First-principles data

rhombohedral Sc4Zn3Ga (R-3m, No. 166); DFT (r2SCAN); Sc 3d partial density of states at the Fermi level per eV per Sc atom: 1.24; Zn 3d partial density of states at the Fermi level per eV per Zn atom: 0.022; Ga 4s partial density of states at the Fermi level per eV per Ga atom: 0.008; Ga 4p partial density of states at the Fermi level per eV per Ga atom: 0.16
NdAu2Al2 (P4/nmm); DFT (r2SCAN); Nd 5d partial density of states at the Fermi level per eV per Nd atom: 0.98; Au 5d partial density of states at the Fermi level per eV per Au atom: 0.10; Al 3p partial density of states at the Fermi level per eV per Al atom: 0.40